Computed values

1. Ti₄Mo₃(010) surface [Cm], 4.7 Å thick film: r²SCAN work function 3.48 eV
2. Sc2Ni3Zn [P63/mmc], (10-10) surface, 12.9 Å film: r²SCAN work function 3.49 eV
3. YC [C2/m], (010) surface, 7.0 Å film: HSE12s work function 3.18 eV
4. SiTe [R-3m], sheet, 3 layers: rVV10 (remark: doubtful) work function 4.05 eV
5. BaZrNb₂O₈(112̄0) surface [P3̄m1], 8.8 Å thick film: HLE16 work function 6.01 eV
6. Ru₂ZnAl₃(110) surface [P4/mmm], 8.8 Å thick film: r²SCAN-L work function 4.54 eV
7. Co2ZnSi [P4/mmm], (110) surface, 3.8 Å film: optPBE-vdW work function 4.92 eV
8. YMnFeSi₂(100) surface [I4̄m2], 7.7 Å thick film: r²SCAN (remark: doubtful) work function 4.17 eV
9. Ca4PtAu, (101) film, about 12 Å thick ({111} on the underlying cubic axes), with Y for the outermost Ca: GGA-PBEsol work function 2.82 eV
10. CaZnIn₄, (110) surface slab, around 13 Å in thickness, indices relative to the ordered structure's axes, outermost Ca exchanged for Sr: HISS work function 3.45 eV
11. NiCuIn4, (101) film, about 7 Å thick ({111} on the underlying cubic axes), with Sn for the outermost In: optPBE-vdW work function 4.49 eV
12. YPo [Fm-3m], (001) surface, 6.2 Å film: GGA-PBEsol work function 3.43 eV